Simulation summary

- TaN(001)/a-Al<sub>2</sub>O<sub>3</sub>/TaN(001) stack, Ta atom (bonded to 5 N at 2.15 to 2.30 Å and 1 Al at 2.71 Å; in the electrode's outer plane) in a stack: PBEsol ΔSCF on r2SCAN geometries (remark: atoms' shifts narrowly missed their lab check; one small model of the interface; the stack has a lower, rebuilt form) Ta 4f chemical shift with respect to TaF<sub>5</sub> vapour (solid's binding energy from the Fermi level, vapour's from the vacuum level) -11.58 eV, E<sub>B</sub>(Ta 4f) − mean E<sub>B</sub>(Ta 4f, electrode interior) -0.24 eV, initial-state contribution to the Ta 4f core-level shift relative to the mean line inside the electrode -0.29 eV, Ta 4f ΔBE (screening contribution, vs. electrode-interior average) 0.05 eV